Computed values

[PBE] CuInAl(110) surface (space group #69), film 6.6 angstroms in thickness: WF = 4.00 eV
[r²SCAN] Sb3O7F (space group #65): calculated band gap Eg = 0.00 eV
[PBEsol] Tl3AsSe2S (space group #8): average electron effective mass = 0.30 m_0
[PBE] Al2FeCo3 (space group P-3m1) (remark: doubtful: it includes the strain energy of another functional's geometry): mixing energy relative to FeCo and AlCo in the Pm-3m structure = -7.060 meV atom⁻¹